Within r²SCAN, the point defect Ga_Al (next to 4 Al, 2 Nb, 4 Ni and 4 Ru) in NbRu2NiAl2 (Amm2) (25% Ga) is found to have a density of states within about 0.4 eV of the Fermi level of 0.533 states/eV per atom. Y2Pt4ZnGa3 (C222) was studied in AM05, where its density of states within about 0.4 eV of the Fermi level equals 0.474 states/eV per atom. Within PBEsol, a neutral S vacancy (site 2 of 3) in WSn3S4Se4 (Cm) (24-atom cell) is found to have a density of states within about 0.4 eV of the Fermi level of 0.382 states/eV per atom. Au2In (I4/mmm) was studied in r²SCAN+rVV10, where its density of states within about 0.4 eV of the Fermi level equals 0.308 states/eV per atom.